Calculated properties

## TiO₂ in the rutile structure with Ba on 1 of the Ti sites and F on 2 of the O sites in 8 formula units, most stable configuration found, fully relaxed cell, orthorhombic Imm2
r²SCAN+rVV10 results
remark: not checked against measurements; the rutile cell is partly reconstructed
effective coordination number (ECN) of barium: 5.7
maximum Ba displacement from the ideal position: 0.71 Å
maximum O displacement from the ideal position: 0.72 Å
maximum F displacement from the ideal position: 0.46 Å

## WF₆ on an a-HfO₂ surface with an OH density of 6.7 nm⁻², adsorbed without dissociation, 0.84/nm²
r²SCAN+rVV10 results
remark: partly dissociated, with a bond stretched by over 18%; one small patch, and a learned potential made the glass; a bond of the surface opens
E_def(surface): 5.31 eV
ΔE_def of the adsorbate: 4.61 eV
interaction energy of adsorbate and substrate frozen in their adsorbed geometries: -11.87 eV
non-local van der Waals contribution to the adsorption energy: -0.42 eV

## m-zirconium oxide, point defect V_{O}, O site, CN = 4 (Zr), d_avg = 2.21 Å, M = 1 μB (q = +1), 0 μB (q = 0), metastable at q = +1
HISS results
remark: the host also self-traps holes; such values missed their lab check
vertical transition energy for radiative hole capture, initial charge state 0: 3.36 eV
vertical photoionisation energy for hole release from charge state +1: 5.28 eV

## TiN(100) slab, initially bare, with Br surface coverage of 11.2 atoms per square nanometre, removal of one surface atom as TiBr4(g), 0.71 nm^2 surface supercell
r²SCAN+rVV10 results
remark: not checked against measurements; a rebuilt layer, which a real surface needn't reach; an upper bound
E_removal (easiest site found, any ligands from the surface): 0.49 eV

## 4H-carborundum, Al_{Si}-Oᵢ associate, 4H polytype, charge state -1, point group Cs
DFT (r2SCAN) results
O-C bond distance at the defect site: 1.417 Å
net μ_spin: 0 μB

## the aqueous reaction SiF(NH2)2(N(SiH3)2) + H3PO4 → SiF(NH2)2(OP(O)(OH)2) + SiH3(NHSiH3), undissociated molecules at 1 mol/L in pure water, no explicit solvent
r²SCAN-D4/SMD//B3LYP-D4 results
remark: checked against only a few measurements
change in Gibbs energy on reaction at 25 °C: -48.0 kJ/mol

## wurtzite ZnO, (0001) film at -1% biaxial strain
r²SCAN+rVV10 results
remark: not checked against measurements
static dielectric constant perpendicular to c at fixed strain: 8.58
εzz (static, z ∥ c) at constant strain: 9.30

## c-elemental silicon, Feᵢ-Hᵢ associate, charge 0, spin 3/2, about Cs symmetry, nucleus: H with 1 Si at 1.58 Å, part of the defect, 3.47 Å from the atom with the most spin
hybrid DFT (HSE06) results
¹H isotropic hyperfine coupling constant: 6.66 MHz
¹H dipolar hyperfine coupling T (A∥ = a_iso + 2T): 1.64 MHz
∫(ρ↑ − ρ↓) dV over the atom's Voronoi cell: 0.016 electrons
s-orbital spin population in the atom's PAW sphere: 0.005 electrons